Computed values

formula, space group, theory, remark, result, experimental value
ZrNbMoN5, P21/c, r2SCAN meta-GGA, -, volume per atom 13.3 Å³ per atom, -
NbNi3O6, R3, r²SCAN+U, the magnetic order is undecided, largest atomic magnetic moment 1.71 μB; J_s 0.11 T; unsigned degree of spin polarisation at E_F 100 %; energy of the lowest non-ferromagnetic order relative to the ferromagnetic state -3 meV per magnetic atom, -
Cr2Si, Immm, r2SCAN meta-GGA, -, calculated density 5.74 g/cm3; E_compound − E_competing phases 106 meV/atom; atomisation energy per atom 3.97 eV per atom; N(E_F) 0.61 per eV per atom, -
RuNa4O4, I4/m, r2SCAN meta-GGA, -, net magnetization 0.44 μ_B/atom, -
Ge2TaSe4, Pbam, r²SCAN+rVV10, -, calculated density 6.04 g/cm3; E_compound − E_competing phases 99 meV/atom; atomisation energy per atom 4.34 eV per atom, -
bismuth(III) oxide, R-3c, r2SCAN meta-GGA, -, theoretical VBM–CBM gap 2.60 eV, Bi2O3 (α): band gap = 2.85 eV (indirect)
Cd2SrO3, Cmcm, r2SCAN meta-GGA, -, calculated density 5.93 g/cm3; E_compound − E_competing phases 63 meV/atom; atomisation energy per atom 3.85 eV per atom, -
K2MnC2O8, P-1, r²SCAN+U, -, theoretical E_g^dir 0.65 eV, -